Formula; Symmetry; Case; measured; Functional; Remark; Computed E_g^dir [eV]
hexagonal WO₃; P6/mmm, hexagonal; -; WO3 (P21/c): smallest direct gap 3.5 eV (direct optical gap, photoelectrochemical); GGA-PBE; -; 1.388
wurtzite ZnS; P63mc; (10-10) surface, 13.3 Å film; bulk ZnS (2H, P63mc): band gap 3.91 eV (2 K, gap at Gamma); r²SCAN; -; 2.684
monoclinic ordered W₀.₅Mo₀.₅S₂; Pm, monoclinic; -; W0.5Mo0.5S2 (alloy, P63/mmc): smallest direct gap 1.86 eV (300 K, A exciton transition energy, exciton binding not added); HSE06@PBE; -; 2.126
rock-salt PbTe; Fm-3m; (001) surface, 12.9 Å film; bulk PbTe (rocksalt, Fm-3m): smallest direct gap 0.32 eV (300 K); GGA-PBEsol; doubtful: the k-points may have missed a band edge, or a crossing of bands; 1.119
rhombohedral GeBi₂Te₄; R3̄m, rhombohedral; -; optical gap 0.23 eV (298 K); r2SCAN+rVV10; -; 0.895
trigonal ordered GaSe₀.₅S₀.₅; P3̄m1, trigonal; two-dimensional (2D) nanosheet, 4 layers; -; vdW-DF-C09; -; 1.460
(112̄0)-oriented trigonal ZnSnAs₂ surface; P3m1, trigonal; 8.4 Å film; bulk ZnSnAs2 (I-42d): band gap 0.7 eV; HSEsol; -; 1.013
(001)-oriented monoclinic BiGaO₃ surface; C2/m, monoclinic; 6.9 Å film; -; HSE06@PBE; -; 3.958